Simulation summary

We ran DFT (r2SCAN) on Ni14CuZn5N4 (P4/m) and found that its density is 8.38 g/cm³, its energy above competing phases is 9 meV/atom, its cohesive energy is 4.14 eV/atom and its states at Fermi level is 0.62 per eV per atom.
When rhombohedral Ho2W3O12 (R-3c) is calculated with DFT (r2SCAN), the density is 4.84 g/cm³ and the energy above competing phases is 19 meV/atom. Measurements on Ho2W3O12 (C2/c) find a density of 7800 kg/m³.
We ran DFT (r2SCAN) on tetragonal ZnBeF4 (I4_1/amd) and found that its density is 4.21 g/cm³, its energy above competing phases is 50 meV/atom and its cohesive energy is 4.46 eV/atom.
When Mo3NiPt2 (P21/m) is calculated with DFT (r2SCAN), the density is 14.12 g/cm³, the energy above competing phases is 17 meV/atom, the cohesive energy is 5.69 eV/atom and the states at Fermi level is 0.76 per eV per atom.
When tetragonal Pd3Pb3Bi4 (I422) (spin-unpolarized) is calculated with r²SCAN+rVV10, the density is 11.97 g/cm³, the cohesive energy is 3.45 eV/atom and the states at Fermi level is 0.424 per eV per atom.
When tetragonal TiNi6Pt4ZnAl8 (I4/mmm) is calculated with DFT (PBEsol), the density is 9.50 g/cm³, the energy above competing phases is 36 meV/atom and the states at Fermi level is 0.42 per eV per atom.
When TiFeSi (Ima2) (no spin) is calculated with r²SCAN+rVV10, the density is 5.79 g/cm³, the cohesive energy is 5.49 eV/atom and the states at Fermi level is 0.372 per eV per atom. As measured, TiFeSi (ordered Fe2P-type superstructure, orthorhombic, Ima2) has a density of 5.57 g/cm³ (directly measured density).
When rock salt CdS (Fm-3m) is calculated with r²SCAN+rVV10, the density is 6.00 g/cm³, the energy above competing phases is 38 meV/atom and the cohesive energy is 2.95 eV/atom. Measurements on CdS (P63mc) find a density of 4.87 g/cm³ and a cohesive energy of 538 kJ/mol (heats of formation).
When tetragonal CsOs12Si10Sb2 (P4/mmm) is calculated with DFT (r2SCAN), the density is 12.29 g/cm³, the energy above competing phases is 73 meV/atom, the cohesive energy is 6.28 eV/atom and the states at Fermi level is 0.35 per eV per atom.
We ran hybrid DFT (HSE06) on tetragonal YGa8Al7As16 (I-42m) and found that its density is 4.48 g/cm³ and its energy above competing phases is 71 meV/atom.
When cubic Ta6Ni16Ge7C (Fm-3m) is calculated with DFT (r2SCAN), the density is 11.60 g/cm³, the cohesive energy is 5.67 eV/atom and the states at Fermi level is 0.57 per eV per atom.
When orthorhombic MgFe2O4 (C222_1) is calculated with DFT (r2SCAN), the density is 4.57 g/cm³, the energy above competing phases is -23 meV/atom and the cohesive energy is 5.28 eV/atom. In experiments on MgFe2O4 (cubic, Fd-3m), the density is 4.52 g/cm³.
We ran DFT (r2SCAN) on monoclinic Cu2CdGe3S8 (C2) and found that its density is 3.95 g/cm³, its energy above competing phases is 44 meV/atom and its cohesive energy is 3.56 eV/atom.
We ran r²SCAN+D4 on rhombohedral Pt3Te (R-3) and found that its density is 14.57 g/cm³ and its states at Fermi level is 0.716 per eV per atom.
We ran DFT (r2SCAN) on NaLa2S3 (P-3m1) and found that its density is 4.31 g/cm³, its cohesive energy is 5.18 eV/atom and its states at Fermi level is 0.29 per eV per atom.
We ran DFT (r2SCAN) on trigonal Hg3Sc7N6 (P-3m1) and found that its density is 7.42 g/cm³, its energy above competing phases is 17 meV/atom, its cohesive energy is 5.33 eV/atom and its states at Fermi level is 0.28 per eV per atom.
We ran r²SCAN+rVV10 on Li3Mg3SbAs2 (Imm2) and found that its density is 3.23 g/cm³, its energy above competing phases is 14 meV/atom and its cohesive energy is 2.94 eV/atom.
When CsRbTa4O10F2 (I-4m2) is calculated with DFT (r2SCAN), the density is 6.51 g/cm³, the energy above competing phases is -1 meV/atom and the cohesive energy is 6.64 eV/atom.
We ran r²SCAN+rVV10 on GaOF (I-42d) (no spin) and found that its density is 5.42 g/cm³ and its cohesive energy is 4.71 eV/atom.
We ran DFT (r2SCAN) on rhombohedral MgTi(BO3)2 (R-3) and found that its density is 3.47 g/cm³, its energy above competing phases is 13 meV/atom and its cohesive energy is 6.48 eV/atom.
We ran r²SCAN+rVV10 on trigonal W3MoS14 (P3m1) and found that its density is 5.07 g/cm³, its energy above competing phases is 48 meV/atom and its cohesive energy is 4.70 eV/atom.
When monoclinic AlTi3Sn7SbO16 (C2/m) is calculated with DFT (r2SCAN), the density is 5.45 g/cm³ and the cohesive energy is 5.33 eV/atom.
When cubic Ni (Pm-3n) is calculated with DFT (r2SCAN), the density is 9.07 g/cm³, the energy above competing phases is 173 meV/atom, the cohesive energy is 4.48 eV/atom and the states at Fermi level is 2.20 per eV per atom. In the lab, Ni (Fm-3m) shows a density of 8.9 g/cm³ (fibre) and a cohesive energy of 4.44 eV per atom (0 K).
When rhombohedral Y3Rh4 (R-3) is calculated with DFT (r2SCAN), the density is 8.54 g/cm³, the cohesive energy is 5.63 eV/atom and the states at Fermi level is 0.539 per eV per atom.
When VW8In (I4/mmm) is calculated with DFT (r2SCAN), the density is 16.34 g/cm³, the energy above competing phases is 54 meV/atom, the cohesive energy is 7.07 eV/atom and the states at Fermi level is 0.38 per eV per atom.
When LuIn(BO3)2 (R-3) is calculated with DFT (r2SCAN), the density is 6.20 g/cm³, the energy above competing phases is 4 meV/atom and the cohesive energy is 6.38 eV/atom.
When orthorhombic BaAlON (Cmce) is calculated with r²SCAN+rVV10, the density is 5.12 g/cm³, the energy above competing phases is 63 meV/atom and the cohesive energy is 5.60 eV/atom.
When monoclinic AsPSe3 (P2_1/c) is calculated with r²SCAN+D4, the density is 4.18 g/cm³ and the energy above competing phases is 45 meV/atom.
We ran DFT (PBEsol) on triclinic Ir6Pt2B8IBr2 (P-1) and found that its density is 8.90 g/cm³, its energy above competing phases is 98 meV/atom and its states at Fermi level is 0.12 per eV per atom.
We ran r²SCAN+U on monoclinic Cr5IrTa6O24 (P2/m) and found that its density is 8.11 g/cm³ and its energy above competing phases is 44 meV/atom.
When hexagonal Hf2Ni12P7 (P-6) is calculated with DFT (r2SCAN), the density is 8.66 g/cm³, the energy above competing phases is -18 meV/atom, the cohesive energy is 5.13 eV/atom and the states at Fermi level is 0.33 per eV per atom.
We ran DFT (r2SCAN) on VMnCoIr5 (P4/mmm) and found that its density is 17.22 g/cm³, its energy above competing phases is 39 meV/atom, its cohesive energy is 6.39 eV/atom and its states at Fermi level is 0.62 per eV per atom.